DFT results

SiGe(110) with a RhSi overlayer / r²SCAN / interfacial energy σ 1.27 J/m^2